First-principles data

- C₆H₁₂K₂MnN₈O₁₆ (P1̄): r2SCAN+U+rVV10 and HSE06 centre of the most intense infrared absorption band 3108 cm⁻¹, absolute infrared intensity of the most intense band 6908 km/mol, sum of infrared (IR) band intensities 38675 km/mol, largest ω_LO among the polar modes 3749 cm⁻¹
- MgMoO4 (Cmcm): r2SCAN centre of the most intense infrared absorption band 773 cm⁻¹, absolute infrared intensity of the most intense band 925 km/mol, sum of infrared (IR) band intensities 3822 km/mol, largest ω_LO among the polar modes 1010 cm⁻¹
- CaSc₂HfO₆ (R3): r2SCAN centre of the most intense infrared absorption band 327 cm⁻¹, absolute infrared intensity of the most intense band 2035 km/mol, sum of infrared (IR) band intensities 10367 km/mol, largest ω_LO among the polar modes 705 cm⁻¹
- Cd₂GeSiP₄ (I4̄): r2SCAN centre of the most intense infrared absorption band 463 cm⁻¹, absolute infrared intensity of the most intense band 997 km/mol, sum of infrared (IR) band intensities 2781 km/mol, largest ω_LO among the polar modes 480 cm⁻¹